formula, system, method, remark, result
α-cristobalite SiO2(101) with 4.9 single silanols per nm², "etch step (*O)3SiF + HF(g) → (*O)2SiF2 + *OH (HF breaking the Si-O back bond; biaxially strained by +4%), 1.76 nm² cell", transition-state theory on HSE06-D3(BJ)//r2SCAN+rVV10, r2SCAN+rVV10 missed its lab check on barriers; a higher saddle may lie on the way, log10 of the rate of passage through the TS in s⁻¹ per free site from the gas-phase reactant at 1 Torr and 250 °C -6.4; log10 of the rate of passage through the TS in s⁻¹ per free site from the gas-phase reactant at 1 Torr and 600 °C -2.8; log₁₀[k(25 °C)/s⁻¹] for reaction from the adsorbed complex -14.5; log₁₀[k(250 °C)/s⁻¹] for reaction from the adsorbed complex -2.9; log₁₀[k(600 °C)/s⁻¹] for reaction from the adsorbed complex 3.3
H-terminated Si0.5Ge0.5(100)-(2×1) with one H per dimer atom, "etch step (*Ge)2(*SiH)Ge• + COF2(g) → (*Ge)2(*SiH)GeF + COF(g) (the dangling bond taking F from COF2), 1.22 nm² cell", transition-state theory on rev-vdW-DF2//r2SCAN+rVV10, r2SCAN+rVV10 missed its lab check on barriers; one random arrangement of the alloy; semilocal DFT tends to lower or remove radicals' barriers, log10 of the rate of passage through the TS in s⁻¹ per free site from the gas-phase reactant at 1 Torr and 25 °C -11.3; log10 of the rate of passage through the TS in s⁻¹ per free site from the gas-phase reactant at 1 Torr and 250 °C -5.3; log10 of the rate of passage through the TS in s⁻¹ per free site from the gas-phase reactant at 1 Torr and 600 °C -1.8; log₁₀[k(25 °C)/s⁻¹] for reaction from the adsorbed complex -3.8; log₁₀[k(250 °C)/s⁻¹] for reaction from the adsorbed complex 3.2
"Ge(100)-(2×1), with one H on each dimer atom", "etch step Br2(g) → Br (on a further H) + Br (on the site's own Ge and its neighbour Ge), with the surface's Ge-Ge (the named bond) and Ge-H parted, which frees HBr (the first reaction of Br2 near the Ge-Ge dimer bond of (*Ge)2(*GeH)GeBr), 1.28 nm² cell", transition-state theory on RPBE//r2SCAN+rVV10, r2SCAN+rVV10 missed its lab check on barriers; another bond may react more easily, log10 of the rate of passage through the TS in s⁻¹ per free site from the gas-phase reactant at 1 Torr and 25 °C -6.6; log10 of the rate of passage through the TS in s⁻¹ per free site from the gas-phase reactant at 1 Torr and 250 °C -2.8; log10 of the rate of passage through the TS in s⁻¹ per free site from the gas-phase reactant at 1 Torr and 600 °C -0.6
1L-WS2, "etch step O3(g) → O (on 1 S) + O2 (near the surface, with no covalent bond to it) (O3 breaking its O-O bond), 1.39 nm² cell", transition-state theory on HSE06-D3(BJ)//r2SCAN+rVV10, not checked against measurements; a spin crossing wasn't calculated, "lg(r/s⁻¹) per free surface site at 25 °C, starting from the gas at a pressure of 1 Torr -11.2; lg(r/s⁻¹) per free surface site at 250 °C, starting from the gas at a pressure of 1 Torr -5.1; lg(r/s⁻¹) per free surface site at 600 °C, starting from the gas at a pressure of 1 Torr -1.7"
H-covered Si(111), "reaction GaCH3(g) + H* → GaH(CH3)* (insertion in a surface bond) at a surface Si atom, 1.15 nm² cell", transition-state theory on RPBE//r2SCAN+rVV10, not checked against measurements, "log rate (base 10, s⁻¹ per free site) with the gas at 1 Torr as the initial state, at 400 °C -4.4; log rate (base 10, s⁻¹ per free site) with the gas at 1 Torr as the initial state, at 600 °C -2.9; log rate (base 10, s⁻¹ per free site) with the gas at 1 Torr as the initial state, at 800 °C -1.9; log rate (base 10, s⁻¹ per free site) with the gas at 1 Torr as the initial state, at 1000 °C -1.2"
amorphous InGaZnO4 with a surface OH density of 6.9 nm⁻², "reaction O-H* + SiH2Cl2 → O-SiH2Cl* + HCl (first ligand exchange), 1.16 nm² cell", transition-state theory on r2SCAN+rVV10, this method missed its lab check on barriers; a higher saddle may lie on the way; one patch of a glass that a learned potential made, lg(r/s⁻¹) per vacant site for reaction from the gas phase at 200 °C and 1 Torr 4.1; lg(r/s⁻¹) per vacant site for reaction from the gas phase at 300 °C and 1 Torr 3.6; lg(r/s⁻¹) per vacant site for reaction from the gas phase at 400 °C and 1 Torr 3.3; log10(kf/s⁻¹) at 100 °C starting from the adsorbed pre-reaction complex 3.7; log10(kf/s⁻¹) at 200 °C starting from the adsorbed pre-reaction complex 5.7; log10(kf/s⁻¹) at 300 °C starting from the adsorbed pre-reaction complex 7.1
amorphous Si3N4 with 4.3 NH2 and 4.3 NH per nm², "reaction N-H* + InMe3 → N-InMe2* + CH4 (first ligand exchange), 1.16 nm² cell", transition-state theory on rev-vdW-DF2//r2SCAN+rVV10, r2SCAN+rVV10 missed its lab check on barriers; its edge-sharing tetrahedra may be unusually reactive; one patch of a glass that a learned potential made, lg(r/s⁻¹) per vacant site for reaction from the gas phase at 200 °C and 1 Torr 0.9; lg(r/s⁻¹) per vacant site for reaction from the gas phase at 300 °C and 1 Torr 0.8; lg(r/s⁻¹) per vacant site for reaction from the gas phase at 400 °C and 1 Torr 0.8; log10(kf/s⁻¹) at 100 °C starting from the adsorbed pre-reaction complex 0.1; log10(kf/s⁻¹) at 200 °C starting from the adsorbed pre-reaction complex 2.9; log10(kf/s⁻¹) at 300 °C starting from the adsorbed pre-reaction complex 4.7
α-Al2O3(0001) hydroxylated to 15.3 bridging OH/nm², "reaction O-H* + TiBr4 → O-TiBr3* + HBr (first ligand exchange), 1.37 nm² cell", transition-state theory on rev-vdW-DF2//r2SCAN+rVV10, r2SCAN+rVV10 missed its lab check on barriers, lg(r/s⁻¹) per vacant site for reaction from the gas phase at 300 °C and 1 Torr 1.6; lg(r/s⁻¹) per vacant site for reaction from the gas phase at 400 °C and 1 Torr 1.5; log10(kf/s⁻¹) at 100 °C starting from the adsorbed pre-reaction complex 3.1; log10(kf/s⁻¹) at 200 °C starting from the adsorbed pre-reaction complex 5.3; log10(kf/s⁻¹) at 300 °C starting from the adsorbed pre-reaction complex 6.8; log10(kf/s⁻¹) at 400 °C starting from the adsorbed pre-reaction complex 7.8
H-covered 3C-SiC(001)-2×1, "reaction SiHCl(g) + H* → SiH2Cl* (insertion in a surface bond) at a surface Si atom, 1.52 nm² cell", transition-state theory on r2SCAN+rVV10, not checked against measurements, "log rate (base 10, s⁻¹ per free site) with the gas at 1 Torr as the initial state, at 1100 °C 3.8; log rate (base 10, s⁻¹ per free site) with the gas at 1 Torr as the initial state, at 1350 °C 3.6; log rate (base 10, s⁻¹ per free site) with the gas at 1 Torr as the initial state, at 1600 °C 3.4; lg(k/s⁻¹), adsorbed state → TS, at 1100 °C 12.3; lg(k/s⁻¹), adsorbed state → TS, at 1350 °C 12.4; lg(k/s⁻¹), adsorbed state → TS, at 1600 °C 12.4"
"N-adatom 2×2 surface of InN(0001), covered with H", "reaction CH3(g) + H* → CH4(g) (abstraction by a radical) at a surface N adatom, 1.30 nm² cell", transition-state theory on RPBE//r2SCAN+rVV10, r2SCAN+rVV10 missed its lab check on barriers; a higher saddle may lie on the way; the barrier may be largely the molecule's release from another site, "log rate (base 10, s⁻¹ per free site) with the gas at 1 Torr as the initial state, at 400 °C 1.6; log rate (base 10, s⁻¹ per free site) with the gas at 1 Torr as the initial state, at 550 °C 2.1; log rate (base 10, s⁻¹ per free site) with the gas at 1 Torr as the initial state, at 700 °C 2.4"
hydroxylated bixbyite In2O3(111) (3.4 bridging OH nm⁻²), "reaction O-Ga(NMe2)2* + H2O → O-Ga(NMe2)(OH)* + HNMe2 (co-reactant's ligand exchange; following O-H* + Ga(NMe2)3 → O-Ga(NMe2)2* + HNMe2; the grafted Ga is bonded to two O of the surface), 1.78 nm² cell", transition-state theory on rev-vdW-DF2//r2SCAN+rVV10, r2SCAN+rVV10 missed its lab check on barriers; a higher saddle may lie on the way; the barrier may be largely the molecule's release from another site, "log rate (base 10, s⁻¹ per free site) with the gas at 1 Torr as the initial state, at 300 °C -0.9; log rate (base 10, s⁻¹ per free site) with the gas at 1 Torr as the initial state, at 400 °C -0.3; lg(k/s⁻¹), adsorbed state → TS, at 100 °C -5.5; lg(k/s⁻¹), adsorbed state → TS, at 200 °C -1.6; lg(k/s⁻¹), adsorbed state → TS, at 300 °C 1.0; lg(k/s⁻¹), adsorbed state → TS, at 400 °C 2.9"